Computed values

compound  space group  system  method  remark  surface energy γ [J m⁻²]
orthorhombic chromium tantalate (CrTaO4)  Cmmm, orthorhombic  (100) surface, 9.7 Å film  AM05  doubtful: it includes the strain energy of another functional's geometry  1.53
phenacite-type germanium nitride(0001) surface  -  7.7 Å film  PBEsol  -  2.16
tetragonal HfThSi2O8(100) surface  I-4m2, tetragonal  6.9 Å film  MACE-MPA-0 (machine-learned potential)  -  0.73
VW3  Cmmm  (010) surface, 4.4 Å film  PET-MAD-S 1.6 (machine-learned potential)  -  3.40
tetragonal bismuth oxytelluride (Bi2O2Te)  I4/mmm, tetragonal  (101) surface, 11.3 Å film  SevenNet-l3i5 (machine-learned potential)  -  0.31
orthorhombic Ti2HfCN2(010) surface  Immm, orthorhombic  4.4 Å film  PBEsol  -  1.72
In3GaN4  Cm  (010) surface, 8.7 Å film  r2SCAN  doubtful: it includes the strain energy of another functional's geometry  1.46
B2 CoTi(110) surface  Pm-3m, cubic  12.7 Å film  PBE  -  1.85